Simulation summary

PBEsol+SOC gives trigonal Bi<sub>2</sub>ErLi<sub>3</sub> [P-3m1] a computed bandgap energy of 0.00 eV. GFN1-xTB (tight binding) predicts that hexagonal Mo<sub>2</sub>ZrWS<sub>8</sub> [P-6m2] (remark: doubtful: it relaxed to a cell whose proportions differ from the given one's by over 8%) has a computed bandgap energy of 0.34 eV.